| crystal | system | method | remark | ¹⁷O quadrupole coupling constant (C_Q) [MHz] |
|---|---|---|---|---|
| In-Ga-O in the amorphous phase (In:Ga at. ratio 2:1) | O atom (bonded to 2 In and 1 Ga; 3.05 Å from the defect) at an O vacancy holding two H (charge +2; as one H on metal and a hydroxyl; the missing O was bonded to 4 In; nearest metals In at 2.1 Å, In at 2.2 Å, In at 2.5 Å, In at 2.6 Å and Ga at 3.6 Å) | HSE06 on r2SCAN geometries | such values missed their lab check; a learned potential made the glass | -4.43 |
| Ga-Zn-O in the amorphous phase (Ga:Zn at. ratio 1:1) | O atom (bonded to 2 Ga and 1 Zn at 1.83 to 1.94 Å), melt-quench model no. 4, without defects | HSE06 on r2SCAN geometries | such values missed their lab check; a learned potential made the glass | 5.19 |